CrPuO6 (space group P42/m) by r²SCAN+U -> formation enthalpy -2.21 eV per atom